Calculated properties

Task: estimate the HSE12s result for Ta3In (P4/mmm) (+1.6% uniaxial strain along [001]).
Answer: density of states within about 0.2 eV of the Fermi energy 0.426 states/eV per atom and ⟨v_F⟩ 4.734 10⁵ m/s

Q: What does LAK give for NbRh3Ge2 (P4/mmm, #123)?
A: The density of states within about 0.2 eV of the Fermi energy is 0.767 states/eV per atom.

Task: estimate the optB88-vdW result for SrRh2SiAs (I4mm).
Answer: density of states within about 0.2 eV of the Fermi energy 0.625 states/eV per atom

Task: estimate the rSCAN result for HfRu4Zn2Ge (P4/mmm).
Answer: density of states within about 0.2 eV of the Fermi energy 0.901 states/eV per atom

Q: What does r²SCAN+SOC give for YCu3B2 (P6/mmm, #191)?
A: The density of states within about 0.2 eV of the Fermi energy is 0.466 states/eV per atom.

Task: estimate the vdW-DF3-opt1 result for PtSn2 (I4/mcm, #140).
Answer: density of states within about 0.2 eV of the Fermi energy 0.505 states/eV per atom

Q: What does LDA give for Pd2Si3 (P6_3/mmc, #194)?
A: The density of states within about 0.2 eV of the Fermi energy is 0.268 states/eV per atom.

Q: What does r2SCAN give for TiGe2 (titanium digermanide) (I4/mmm, #139) (at the lattice parameters of MoGe2)?
A: The density of states within about 0.2 eV of the Fermi energy is 0.800 states/eV per atom and the ⟨v_F⟩ is 4.709 10⁵ m/s.

Task: estimate the vdW-DF3-opt2 result for Sc2HfIr2 (P-3m1, #164) (+2.25% strain along the [11-20] axis, no transverse cell relaxation).
Answer: density of states within about 0.2 eV of the Fermi energy 0.610 states/eV per atom, energy difference ΔE with respect to the unstrained lattice 6.328 meV atom⁻¹ and tension-positive uniaxial stress 4.754 GPa

Task: estimate the rSCAN result for RhIr2Al3 (P4/mmm, #123) (at the lattice parameters of RhNi2Al3).
Answer: density of states within about 0.2 eV of the Fermi energy 0.178 states/eV per atom

Q: What does r2SCAN give for Pt2CuLi (Pmmm) (on the lattice of Pt2CuZn)?
A: The density of states within about 0.2 eV of the Fermi energy is 0.654 states/eV per atom, the ⟨v_F⟩ is 4.346 10⁵ m/s, the ħω_p (directional average) is 6.249 eV and the (ρλ)_avg over directions is 8.711 10⁻¹⁶ Ω m².

Q: What does PBEsol+SOC give for CaPdCu2 (R3m, #160)?
A: The density of states within about 0.2 eV of the Fermi energy is 0.376 states/eV per atom.

Q: What does HSE06 give for bcc elemental barium (biaxially strained by -1.5% in the (001) plane)?
A: The density of states within about 0.2 eV of the Fermi energy is 1.100 states/eV per atom, the ⟨v_F⟩ is 4.127 10⁵ m/s, the energy difference ΔE with respect to the unstrained lattice is 0.764 meV atom⁻¹ and the average in-plane stress (tensile positive) is -0.135 GPa.

Task: estimate the PBEsol result for cubic BaFeO3 (Pm-3m) (-1.2% biaxial strain in the (111) plane).
Answer: density of states within about 0.2 eV of the Fermi energy 0.227 states/eV per atom, spin polarization ratio near the Fermi energy -24.67 %, maximum site-projected spin moment 2.731 μ_B, energy difference ΔE with respect to the unstrained lattice 4.015 meV atom⁻¹ and average in-plane stress (tensile positive) -4.718 GPa

Q: What does SCAN+rVV10 give for MnAl (manganese aluminum) (Pm-3m, #221) (biaxially strained by +1% in the (111) plane)?
A: The density of states within about 0.2 eV of the Fermi energy is 0.517 states/eV per atom, the ⟨v_F⟩ is 5.239 10⁵ m/s, the spin polarization ratio near the Fermi energy is -46.19 %, the maximum site-projected spin moment is 3.368 μ_B, the energy difference ΔE with respect to the unstrained lattice is 3.239 meV atom⁻¹ and the average in-plane stress (tensile positive) is 3.630 GPa.
Measurements on unstrained MnAl (τ, P4/mmm) find an ordered moment of 1.94 μB (for Mn).

Task: estimate the r²SCAN+SOC result for BaAs3 (C2/m).
Answer: density of states within about 0.2 eV of the Fermi energy 0.055 states/eV per atom

Q: What does PBEsol give for PrIrPt (Imma, #74) (uniaxial [100] strain of -1%)?
A: The density of states within about 0.2 eV of the Fermi energy is 2.535 states/eV per atom, the spin polarization ratio near the Fermi energy is 71.89 %, the maximum site-projected spin moment is 1.994 μ_B, the energy difference ΔE with respect to the unstrained lattice is 1.340 meV atom⁻¹ and the tension-positive uniaxial stress is -2.362 GPa.

Task: estimate the r2SCAN result for MoNiCu (I4mm, #107).
Answer: density of states within about 0.2 eV of the Fermi energy 0.636 states/eV per atom and ⟨v_F⟩ 4.657 10⁵ m/s

Task: estimate the r2SCAN result for Ti2C (dititanium carbide) (Pnnm, #58) (at the lattice parameters of Sc2C).
Answer: density of states within about 0.2 eV of the Fermi energy 0.858 states/eV per atom, ħω_p (directional average) 3.287 eV and (ρλ)_avg over directions 13.13 10⁻¹⁶ Ω m²

Q: What does LDA give for TaAu3 (P4/mmm, #123)?
A: The density of states within about 0.2 eV of the Fermi energy is 0.543 states/eV per atom and the ⟨v_F⟩ is 6.521 10⁵ m/s.

Q: What does r2SCAN give for B3N2As (P3m1, #156) (under 8 GPa)?
A: The density of states within about 0.2 eV of the Fermi energy is 0.076 states/eV per atom, the ħω_p (directional average) is 3.350 eV, the Drude plasma frequency for light polarized in the basal plane is 3.656 eV, the intraband plasma energy for polarisation parallel to the c axis is 2.633 eV, the (ρλ)_avg over directions is 30.22 10⁻¹⁶ Ω m² and the ρ_0λ within the basal plane is 26.13 10⁻¹⁶ Ω m².

Task: estimate the r2SCAN result for Rh3Ru (Pm-3m) (on the lattice of Rh3Co).
Answer: density of states within about 0.2 eV of the Fermi energy 1.112 states/eV per atom and ⟨v_F⟩ 5.549 10⁵ m/s

Q: What does r2SCAN give for BaPtS (P6_3/mmc, #194)?
A: The density of states within about 0.2 eV of the Fermi energy is 0.100 states/eV per atom.

Task: estimate the HSE12s result for ZrPdAuSn (F-43m, #216).
Answer: density of states within about 0.2 eV of the Fermi energy 0.302 states/eV per atom, ⟨v_F⟩ 7.912 10⁵ m/s, Hill-averaged shear modulus G_H 21.38 GPa, VRH-averaged elastic modulus E 61.12 GPa, single-crystal elastic constant C11 147.9 GPa and single-crystal elastic constant C12 142.7 GPa

Q: What does PBEsol give for TiW3 (P4/mmm, #123)?
A: The density of states within about 0.2 eV of the Fermi energy is 0.870 states/eV per atom and the ⟨v_F⟩ is 5.098 10⁵ m/s.

Task: estimate the PBEsol result for MgLaYAl (F-43m, #216).
Answer: density of states within about 0.2 eV of the Fermi energy 0.687 states/eV per atom, ⟨v_F⟩ 2.771 10⁵ m/s, Hill-averaged shear modulus G_H 31.90 GPa, VRH-averaged elastic modulus E 79.13 GPa, single-crystal elastic constant C11 70.87 GPa and single-crystal elastic constant C12 40.73 GPa

Task: estimate the r2SCAN result for Nb3Ru4Ir (I4/mmm).
Answer: density of states within about 0.2 eV of the Fermi energy 0.992 states/eV per atom

Q: What does r²SCAN+SOC give for VTi2Se4Te2 (C2/m, #12)?
A: The density of states within about 0.2 eV of the Fermi energy is 0.448 states/eV per atom, the maximum site-projected spin moment is 1.629 μ_B and the magnitude of the largest atomic orbital magnetic moment is 0.030 μ_B.

Q: What does r²SCAN+SOC give for TiTa2W3 (P4/mmm, #123)?
A: The density of states within about 0.2 eV of the Fermi energy is 1.048 states/eV per atom.

Q: What does r2SCAN give for CuAl (P4/mmm, #123)?
A: The density of states within about 0.2 eV of the Fermi energy is 0.255 states/eV per atom and the ⟨v_F⟩ is 9.688 10⁵ m/s.

Task: estimate the BLYP result for MnAu2 (I4/mmm).
Answer: density of states within about 0.2 eV of the Fermi energy 0.377 states/eV per atom, spin polarization ratio near the Fermi energy -18.06 % and maximum site-projected spin moment 3.923 μ_B
In the lab, MnAu2 (I4/mmm) shows an ordered moment of 3.04 μB (tetragonal, for Mn, 290 K).

Q: What does r²SCAN+rVV10 give for B2 rhodium aluminide (biaxially strained by -2% in the (110) plane)?
A: The density of states within about 0.2 eV of the Fermi energy is 0.257 states/eV per atom, the ⟨v_F⟩ is 5.821 10⁵ m/s, the energy difference ΔE with respect to the unstrained lattice is 15.20 meV atom⁻¹ and the average in-plane stress (tensile positive) is -9.534 GPa.